Computed values

HSE gives N on O's site near the interface of amorphous Al2O3 on amorphous In3GaZn2O8 (6.9 Å into the amorphous In3GaZn2O8 from interface 1, at a site bonded to 1 Ga + 1 In + 2 Zn) (remark: one site in one model; a metastable level; this method missed its lab check) a (0/-1) charge transition level above the VBM of amorphous In3GaZn2O8 of 1.02 eV, a conduction band minimum of amorphous In3GaZn2O8 minus the (0/-1) charge transition level of 1.25 eV, a (0/-1) charge transition level above the VBM of amorphous Al2O3 of 0.89 eV and a conduction band minimum of amorphous Al2O3 minus the (0/-1) charge transition level of 4.54 eV.
HISS gives N substituting for O near the a-HfO2/a-In3GaZn2O8 interface (distance to interface 1 = 2.6 Å, in a-In3GaZn2O8, nearest neighbors 3 × In, 1 × Zn) (remark: one site in one model; a metastable level in HSE06; the glass itself may hold the carrier; includes a wider rearrangement of the stack; the same calculation in HSE06 missed its lab check) a (+1/0) charge transition level above the VBM of amorphous In3GaZn2O8 of 2.38 eV.